First-principles data

According to r2SCAN+rVV10 on rev-vdW-DF2 geometries, an ordered monolayer of the phosphonic acid C11H25O4P (R-PO(OH)2 → RPO3H* + H*, R = 11-hydroxyundecyl, H* on a surface anion) on bare rutile TiO2(110) (remark: not checked against measurements; sensitive to the slab's thickness; a small difference, which magnifies errors; at one density or more, not every molecule is bonded to the surface; at one density or more, protons moved, so the layer isn't quite the equation's product) has a reaction energy per additional molecule as coverage goes from 3.49 to 5.23 nm⁻² (negative if favourable) of -1.8 eV.

According to BEEF-vdW on rev-vdW-DF2 geometries, an ordered monolayer of the carboxylic acid C12H24O2 (R-COOH → RCOO* + ½ H2, R = undecyl) on bare W(110) surface (remark: not checked against measurements; a small difference, which magnifies errors; at one density or more, a carboxylate has bent over, and binds through its carbon too) has a reaction energy per additional molecule as coverage goes from 3.54 to 4.04 nm⁻² (negative if favourable) of -2.2 eV and a reaction energy per additional molecule as coverage goes from 4.04 to 4.72 nm⁻² (negative if favourable) of -1.9 eV.